With r2SCAN, we obtain for an iodine atom occupying a tellurium lattice site in HNa₃Te (space group No. 194) (1/6 substitution) an energy of substitution of 1.46 eV.

With PET-OMat-S (machine-learned potential), we obtain for a silicon atom occupying an indium lattice site (site 1 of 2) in ordered In₀.₅Al₀.₅N (space group No. 25) (1/12 substitution) an energy of substitution of -2.78 eV.

With r2SCAN, we obtain for a tungsten atom occupying a manganese lattice site in τ-AlMn (1/16 substitution) an energy of substitution of 0.92 eV.

Calculations on a platinum atom occupying a palladium lattice site (site 4 of 4) in Pd₉Y₂Zr (space group No. 123) (1/18 substitution) with r2SCAN+D3(BJ)-ATM+SOC (remark: doubtful: it includes the strain energy of another functional's geometry) yield an energy of substitution of -0.32 eV.